magnesium cadmium zinc telluride (MgCd2ZnTe4) (space group #25)
functional: WC
calculated smallest direct gap: 1.119 eV